Task: estimate the DFT-PBE result for PbTa3C2Ge2 (Cmm2).
Answer: ΔHf 0.48 eV per atom

Task: estimate the DFT (LDA) result for I2SrZr (P-3m1) (remark: doubtful: it includes the strain energy of another functional's geometry).
Answer: ΔHf -1.02 eV per atom

Q: What does DFT-PBE give for ordered W0.5Mo0.5O3 (P4/mmm)?
A: The ΔHf is -2.01 eV per atom.

Task: estimate the PW91 result for ISe8Ta2 (I422) (remark: doubtful: it includes the strain energy of another functional's geometry).
Answer: ΔHf -0.55 eV per atom